According to one-shot HSE06 on r2SCAN+rVV10 orbitals and geometries, a freestanding (001)-oriented rutile TiO2 (P42/mnm) film 10 cation layers thick (1:1 replacement of oxygen by NH, 4 per side in a 84 Å² (2×2) cell) (remark: not checked against measurements; these methods wrongly put other TiO2 phases below rutile) has an energy relative to the bulk rutile (P42/mnm) phase and free NH3 and H2O at 0 K of 541.0 meV per cation.